Formula, Space group, Case, Theory, Remark, Specific surface energy [J/m^2]
YSc3InN5, Imm2, "(010) surface, 9.2 Å film", PBEsol, -, 1.12
ordered Zn0.5Cd0.5Se, "R3m, no. 160", "(11-20) slab, 4.1 Å film", PBEsol, -, 0.28
NiCu2, "C2/m, no. 12", "(100) slab, 7.6 Å film", EAM (force field), -, 2.59
B2 PdAl, "Pm-3m, no. 221", "(110) slab, 8.7 Å film", RPBE, -, 1.03
Co2ZrSi2, "I4/mmm, no. 139", "(100) slab, 3.7 Å film", LDA, doubtful: it includes the strain energy of another functional's geometry, 2.75
ordered In0.4Al0.6P0.4As0.6, "R3m, no. 160", "(11-20) slab, 8.1 Å film", PBE+D3(BJ), doubtful: it includes the strain energy of another functional's geometry, 0.85
MgV2O6, C2/m, "(110) surface, 6.5 Å film", LDA, doubtful: it includes the strain energy of another functional's geometry, 0.69
Ti4NbN5, "Immm, no. 71", "(001) slab, 15.2 Å film", PW91, doubtful: it includes the strain energy of another functional's geometry, 2.66
ordered LaGa0.5Al0.5O3, "I4/m, no. 87", "(100) slab, 10.8 Å film", revPBE+D3(BJ), doubtful: it includes the strain energy of another functional's geometry, 1.66
IrPtGeSi, Pmn21, "(010) surface, 11.0 Å film", LDA, doubtful: it includes the strain energy of another functional's geometry, 2.43
PbSnO3, "Cmcm, no. 63", "(110) slab, 6.2 Å film", PBEsol, -, 0.82
ordered CdSe0.5Te0.5, "P3m1, no. 156", "(11-20) slab, 11.1 Å film", LDA, doubtful: it includes the strain energy of another functional's geometry, 0.36
zincblende AlP, "F-43m, no. 216", "(110) slab, 3.9 Å film", RPBE+D3, -, 0.87
ordered CdS0.4Se0.4Te0.2, "Imm2, no. 44", "(100) slab, 8.6 Å film", PET-OMAD-S (machine-learned potential), -, 0.32
ordered W0.5Mo0.5, "Cmmm, no. 65", "(100) slab, 6.3 Å film", PBEsol, -, 3.97
Ta2HfSi6, C222, "(001) surface, 19.9 Å film", PBE, doubtful: it includes the strain energy of another functional's geometry, 2.41
BaTa2O6, "Pbam, no. 55", "(100) slab, 9.1 Å film", SevenNet-l3i5 (machine-learned potential), -, 0.74
B31 NiSi, -, "(100) slab, 7.7 Å film", PBE, doubtful: it includes the strain energy of another functional's geometry, 2.08
AlTaO4, C2/m, "(110) surface, 3.6 Å film", PET-OMAD-S+D3(BJ) (machine-learned potential), -, 1.09
ordered Cd0.5Hg0.5S0.5Te0.5, "P3m1, no. 156", "(11-20) slab, 8.7 Å film", PBE, doubtful: it includes the strain energy of another functional's geometry, 0.08
PdNiSi2, "Pmn21, no. 31", "(100) slab, 10.1 Å film", PBE, -, 1.47
orthorhombic CaCl2, Pnnm, "(010) surface, 13.0 Å film", r²SCAN, -, 0.32
corundum-type In2O3, R-3c, "(0001) surface, 9.7 Å film", rVV10, doubtful: it includes the strain energy of another functional's geometry, 1.47
NiAs-type SnCu, "P63/mmc, no. 194", "(10-10) slab, 10.6 Å film", WC, doubtful: it includes the strain energy of another functional's geometry, 1.17